formula	case	functional	remark	result
IrSi(011) surface reaction cyclo[CH2CH2CH2CH2CH2CH2CHCH]* → cyclo[CH2CH2CH2CHCH2CH2CHCH]* + H* (silicon termination, unit cell with b < a < c)	-	optB88-vdW//rev-vdW-DF2	not checked against measurements	surface reaction energy ΔE, each adsorbate in its own cell -0.14 eV
bare Mo(110) surface	reaction [C2H5O]* + Mo(CO)6 → [C2H5O]Mo(CO)5* + CO at a full inhibitor layer of ethanol (bound by EtOH → C2H5O* + ½ H2; 5.9 per nm²), 1.54 nm² cell	r2SCAN+rVV10	not checked against measurements; the separated products may be too high	net reaction energy with reactants and products at infinite separation -1.04 eV
anatase TiO2(001) surface hydroxylated with 4.7 singly coordinated (terminal) OH per nm²	reaction O-Ti(OiPr)3* + H2O → O-Ti(OH)(OiPr)2* + iPrOH (co-reactant's ligand exchange; following O-H* + Ti(OiPr)4 → O-Ti(OiPr)3* + iPrOH; the grafted Ti is bonded to one O and one OH of the surface), 1.28 nm² cell	HSE06-D3(BJ)//r2SCAN+rVV10	not checked against measurements; other bonds change too	net reaction energy including product desorption, from separated reactants to separated products 0.37 eV; reaction energy from separated reactants to adsorbed products, before desorption -0.07 eV; desorption energy E_des (gaseous product) 0.44 eV
H-transfer step from adsorbed HCO to the W(110) surface, HCO* → CO* + H*	-	r2SCAN+rVV10//rev-vdW-DF2	not checked against measurements	surface reaction energy ΔE, each adsorbate in its own cell -0.12 eV
H-covered Ge(001)-2×1 with one As atom in place of the first atom's dimer partner	reaction H* + H* → H2(g) (recombinative desorption) at neighbouring atoms of two dimers in one row (Ge-H and Ge-H), no H on As, 2.56 nm² cell	RPBE//r2SCAN+rVV10	not checked against measurements	reaction energy to the separated products 0.97 eV; reaction energy to the adsorbed products, before desorption 1.01 eV; desorption energy E_des (gaseous product) -0.03 eV
Si(100) (2×1) dimer surface, one OH and one H per dimer, OH on the same-side atom of successive dimers	reaction O-H* + O-SiH2Cl* → (O)2SiH2* + HCl (later ligand exchange; following O-H* + SiH2Cl2 → O-SiH2Cl* + HCl; the grafted Si is bonded to one O of the surface), 1.18 nm² cell	rev-vdW-DF2//r2SCAN+rVV10	not checked against measurements	reaction energy to the separated products 0.51 eV; reaction energy to the adsorbed products, before desorption 0.24 eV; desorption energy E_des (gaseous product) 0.27 eV
bare Cu(111) surface	reaction OctSH → SH* + C8H17* (OctSH = 1-octanethiol), 1.48 nm² cell	RPBE//r2SCAN+rVV10	not checked against measurements	final-state energy with products adsorbed, relative to reactants at infinite separation 1.01 eV
amorphous SiO2 with 4.1 OH per nm²	reaction O-H* + Hf(NMe2)4 → O-Hf(NMe2)3* + HNMe2 (Hf(NMe2)4 = tetrakis(dimethylamido)hafnium) at a full inhibitor layer of methanesulfonic acid (bound by MeSO3H + OH* → CH3SO3* + H2O; 3.4 per nm²), 1.45 nm² cell	ωB97M-V//r2SCAN+rVV10	not checked against measurements; one patch of a glass that a learned potential made; the slab has a lower form	net reaction energy with reactants and products at infinite separation -0.72 eV
the reaction cyclo[CH2CH2CH2CH2CH2]* → cyclo[CH2CH2CH2CH2CH]* + H* on Al-terminated θ-CuAl2(001)	-	r2SCAN+rVV10//rev-vdW-DF2	not checked against measurements	surface reaction energy ΔE, each adsorbate in its own cell 0.35 eV
the reaction TiF* + H* → Ti* + HF* on Al-terminated γ-TiAl(110)	-	RPBE//rev-vdW-DF2	this method puts whole depositions too far uphill; may include the slab's own magnetism	surface reaction energy ΔE, each adsorbate in its own cell 2.37 eV
CH2C* + O* -> CHC* + OH* on Ir (111)	-	RPBE//rev-vdW-DF2	not checked against measurements	surface reaction energy ΔE, each adsorbate in its own cell 0.95 eV
*SiHOCH(CH2N(CH3)2)(CH3) dissociation to *dmap + *SiH on the Ni termination of δ-Ni2Si(100) (unit cell with b < a < c)	dmap: 1-dimethylamino-2-propoxide	rev-vdW-DF2	not checked against measurements	surface reaction energy ΔE, each adsorbate in its own cell 0.15 eV
HCOOH* dissociation into HCO* and OH* on Rh(211)	-	RPBE//rev-vdW-DF2	not checked against measurements	surface reaction energy ΔE, each adsorbate in its own cell -0.06 eV
OH-terminated a-MoO3 (4.1 OH/nm²) as a model for molybdenum native oxide	reaction MoCl5 → MoCl4* + Cl*, 1.46 nm² cell	rev-vdW-DF2//r2SCAN+rVV10	not checked against measurements; one patch of a glass that a learned potential made	adsorbed-product state energy with respect to the isolated reactants (with annealing of the surface) -0.98 eV
β-Si3N4(0001) with 6.0 NH2 and 6.0 NH per nm²	etch step (*N)2Si(OH)2 + HCOOH(g) → (*N)Si(OCHO)(OH)2 + *NH (HCOOH breaking the Si-N back bond; once the site has reacted with 1 H2O; the site also has a dative bond to *NH2), 1.50 nm² cell	r2SCAN+rVV10	not checked against measurements; other bonds change too	best-site reaction energy, ΔE_r, with the separated reactants as the zero of energy -1.52 eV
porous carbon-doped oxide (SiCOH) with a methyl-to-silicon ratio of 2:3 (Si27C18O45H54 supercell)	reaction Si-CH3 + NH3 → Si-NH2 + CH4 of one molecule with one Si-CH3 bond, mean over 3 typical bonds	r2SCAN on r2SCAN+rVV10 geometries	the same calculation in r2SCAN+rVV10 missed its lab check on reaction energies; the glass is a bond-switching model	E_products − E_reactants (free molecule and empty glass as reactants, byproduct removed to the gas phase) -0.70 eV
clean TiN(100)	reaction MoO2Cl2 → MoO2Cl* + Cl* at a full inhibitor layer of pyridine (bound by pyridine → C5H4N* + ½ H2; 4.5 per nm²), less one molecule per cell,, 1.78 nm² cell	rev-vdW-DF2//r2SCAN+rVV10	not checked against measurements	final-state energy with products adsorbed, relative to reactants at infinite separation -1.52 eV
Si0.5Ge0.5(100)(2×1) with one H per dimer atom	etch step (*Si)2(*SiH)GeH + HCl(g) → (*Si)(*SiH)GeHCl + *SiH (HCl breaking the Ge-Si back bond), at a site where one Ge atom starts bonded to H at 1.54, Si at 2.40, Si at 2.41, Si at 2.44 Å, 1.22 nm² cell	HSE06-D3(BJ)//r2SCAN+rVV10	not checked against measurements; one random arrangement of the alloy; other bonds change too	reaction energy from the separated reactants to the product 1.59 eV
reaction Ru(chd)(CO)3* → Ru(chd)(CO)2* + CO* on Ru/Si-terminated CsCl-type RuSi(110)	chd: 1,3-cyclohexadiene	rev-vdW-DF2	this method puts whole depositions too far uphill	surface reaction energy ΔE, each adsorbate in its own cell -2.40 eV
a-Ta2O5	reaction Ta-O + HF → Ta-F + H-O of one molecule with one Ta-O bond, at one 2.06 Å bond picked for a low transition state, with the attacked Ta bonded to 5 O, and the leaving O to 2 Ta at an angle of 139° to the bond	PBE0-D3(BJ) on r2SCAN+rVV10 geometries	the same calculation in r2SCAN+rVV10 missed its lab check on reaction energies; a learned potential made the glass; other bonds change too; the search is unsure in glasses with a metal; the attacked bond doesn't fully break	product-state energy with the free molecule plus empty glass as the zero of energy (negative = more stable) -0.57 eV
CoH(PF2)(PF3)2* fragmentation step giving CoH(PF3)2* + PF2* on a CoAl(110) slab with an Al/Co mixed termination	-	rev-vdW-DF2	this method puts whole depositions too far uphill; the program warned about an electronic state	surface reaction energy ΔE, each adsorbate in its own cell 0.04 eV
CH2CC* + O* -> CHCC* + OH* on Ru (10-11)	-	rev-vdW-DF2	not checked against measurements	surface reaction energy ΔE, each adsorbate in its own cell 0.36 eV
CH2C(C)CH2* → CH2CC* + CH2* on the Mo/N-terminated β-Mo2N(001) surface	-	optB88-vdW//rev-vdW-DF2	not checked against measurements; the program warned about an electronic state	surface reaction energy ΔE, each adsorbate in its own cell 0.38 eV
RhH(PF3)* → RhH* + PF3* on Si-terminated RhSi(011) (MnP type, lattice parameters b < a < c)	-	RPBE//rev-vdW-DF2	this method puts whole depositions too far uphill	surface reaction energy ΔE, each adsorbate in its own cell 0.82 eV